Within r2SCAN+rVV10, Ti₃GeN (#63) is found to have a magnetic moment per atom of 0.00 μB/atom.
Within DFT (r2SCAN), NbV₁₅Si₈O₅₆ (#146) is found to have a magnetic moment per atom of 0.00 μB/atom.
spinel Y₂CdS₄ was studied in r2SCANh, where its magnetic moment per atom equals 0.00 μB/atom.
BaNi₁₀P₆ (#62) was studied in DFT (r2SCAN), where its magnetic moment per atom equals 0.00 μB/atom.
RbGaTe₂ (#140) was studied in hybrid DFT (HSE06), where its magnetic moment per atom equals 0.00 μB/atom.
Within r2SCAN+rVV10, La3CuSi2 (Pnma) (remark: the magnetic order is undecided) is found to have a magnetic moment per atom of 0.30 μB/atom.
Within r2SCAN+U, Ni3(BO3)2 (Pnnm) is found to have a magnetic moment per atom of 0.00 μB/atom.
zincblende VAs was studied in r2SCAN+rVV10, where its magnetic moment per atom equals 1.00 μB/atom.
Within r2SCANh, NdFeO₃ (#62) (remark: 4f moments left out) is found to have a magnetic moment per atom of 0.00 μB/atom.
Y₂Co₁₇ (#166) was studied in DFT (r2SCAN), where its magnetic moment per atom equals 1.51 μB/atom. Experimentally, it has a saturation moment per atom of 1.42 μB (Th2Zn17 type).
OsGa₃₁Sb₈As₂₄ (#8) was studied in r2SCAN+rVV10, where its magnetic moment per atom equals 0.00 μB/atom.
Ruddlesden–Popper Sr₄Ru₃O₁₀ (#64) was studied in DFT (r2SCAN) (remark: the magnetic order is undecided), where its magnetic moment per atom equals 0.35 μB/atom.
Within DFT (PBEsol), Mg₂Co₃Si (#166) is found to have a magnetic moment per atom of 0.41 μB/atom.
Within DFT (r2SCAN), CuHf₇Zr₈O₃₂ (#121) is found to have a magnetic moment per atom of 0.00 μB/atom.
Within r2SCAN+rVV10, SrZnSe₂ (#115) is found to have a magnetic moment per atom of 0.00 μB/atom.
Within r2SCAN+rVV10, NaZnF₃ (#62) is found to have a magnetic moment per atom of 0.00 μB/atom.